## MFM capacitor at 0 V (ferroelectric: Pca21 Hf$_{0.5}$Zr$_{0.5}$O$_{2}$ (111), both electrodes: Pt (111)), 6 cation planes thick, ordered alloy, fcc Pt strained to fit the film, abrupt single-domain model, polarization counted from cubic fluorite, with 1/2 N added for each outermost cation at its top interface, polarized toward the top interface
LDA on r²SCAN+rVV10 geometries results
remark: not checked against measurements; an electrode reconstructed
internal electric field along the film normal (positive along the polarization): -1.8 MV/cm